1. LuHCl2 (P63/mmc, No. 194): r²SCAN+rVV10 average electron effective mass 1.10 m_0
2. LaBa5Si6 (Pnma, No. 62): r²SCAN K_0 35 GPa
3. VNa5O5 (Pbcm, No. 57): r²SCAN K_0 51 GPa
4. Hg(AsF6)F (P21/c): r²SCAN+rVV10 Hg 5d orbital occupancy per atom 9.9, occupied Hg 5d band centre relative to the VBM -3.32 eV, As 4s orbital occupancy per atom 0.6, occupied As 4s band centre relative to the VBM -9.18 eV, As 4p orbital occupancy per atom 0.9, occupied As 4p band centre relative to the VBM -5.39 eV
5. Co2Sc6Sb (Immm, No. 71): r²SCAN Bader volume averaged over Sc sites 15.0 Å³, Bader volume averaged over Co sites 26.1 Å³, Bader volume averaged over Sb sites 39.6 Å³
6. GaIr4Sc5 (P4/mmm, No. 123): r²SCAN modulus of elasticity in shear 64.7 GPa, Young's modulus E 170 GPa, negative ratio of transverse to axial strain 0.31, density 10.4 g/cm^3, inverse volume compressibility 148 GPa, universal anisotropy factor A_U 0.67
7. NpI3Br (Cmcm, No. 63): r²SCAN+rVV10 maximum spin moment within an atomic sphere 3.01 μB
8. PdNiSi (P-62m, No. 189): r²SCAN modulus of elasticity in shear 70.6 GPa, Young's modulus E 190 GPa, negative ratio of transverse to axial strain 0.35, density 8.60 g/cm^3, inverse volume compressibility 205 GPa, universal anisotropy factor A_U 1.0
9. NiSO3·6H2O (R3, No. 146): r²SCAN+U+rVV10 shifted to the HSE06 gap threshold energy for direct absorption of 1 per micrometer 5.75 eV, theoretical optical absorption onset relative to E_g 0.07 eV, threshold energy for direct absorption of 10 per micrometer 7.20 eV, linear absorption coefficient (direct transitions, 589 nm) 0.00 per μm, η_max of an ideal 0.5 μm thick solar cell (direct transitions only) 0.0 %
10. IrRhP6 (C2/m, No. 12): r²SCAN Rh 4d partial density of states at the Fermi level per eV per Rh atom 0.022, Ir 5d partial density of states at the Fermi level per eV per Ir atom 0.014, P 3p partial density of states at the Fermi level per eV per P atom 0.006
11. SrPtF5 (C2/c): r²SCAN electric field gradient (EFG) V_zz at strontium nuclei 3.42 ×10²¹ V/m², η_Q(Sr) 0.92, modulus of the strontium nuclear quadrupole coupling e²Qq/h 25.2 MHz, highest NQR transition frequency for Sr 3.90 MHz
12. GaTlK2Cl4 (P2/m, No. 10): HSE theoretical lowest direct bandgap 4.37 eV, bandgap calculated with spin–orbit coupling (SOC) 4.26 eV, theoretical E_g^dir (with SOC) 4.28 eV